Simulation summary

monoclinic AlSrSiN3 [P21, No. 4] by the study of doping limits (r2SCAN, against HSE06's band edges) => n-type doping limit below the conduction-band bottom 1.53 eV, p-type doping limit above the valence-band top 0.81 eV
hexagonal LaBr2F [P63/mmc, No. 194] by the study of doping limits (r2SCAN+rVV10, against HSE06's band edges) => n-type doping limit below the conduction-band bottom -0.32 eV
BaSb2F12 [P-1] by the study of doping limits (r2SCAN+rVV10, against HSE06's band edges) => n-type doping limit below the conduction-band bottom 1.26 eV
monoclinic GaBa2GeP [P21/m, No. 11] by the study of doping limits (r2SCAN, against HSE06's band edges) => n-type doping limit below the conduction-band bottom -0.56 eV, p-type doping limit above the valence-band top -0.12 eV